First-principles data

When RuF5 adsorbed on NH-precovered Ru(0001) with 7.9 NH per nm² (1.02 nm² cell) is calculated with rev-vdW-DF2 (remark: this method missed its lab check on clean surfaces; the layer rearranges into a higher form than its reference, and a lower one may exist), the adsorption energy (negative values indicate binding) is -4.20 eV and the ΔE_ads relative to the clean surface (positive = weaker adsorption) is 0.23 eV.